lanthanum yttrium copper oxide LaYCu₂O₄ [P-3m1] / MACE-MPA-0 (machine-learned potential) / enthalpy of formation: -2.5 eV atom⁻¹
AlGa₅P₄As₂ [Cm] / r²SCAN+D3(BJ)-ATM (remark: doubtful: it includes the strain energy of another functional's geometry) / enthalpy of formation: -0.5 eV atom⁻¹
LaRh2Si2N [I4/mmm] / HSE06 (remark: doubtful: it includes the strain energy of another functional's geometry) / enthalpy of formation: -1.3 eV atom⁻¹
palladium thallium chloride PdTl₂Cl₆ [Fm-3m] / GGA-PBEsol / enthalpy of formation: -0.8 eV atom⁻¹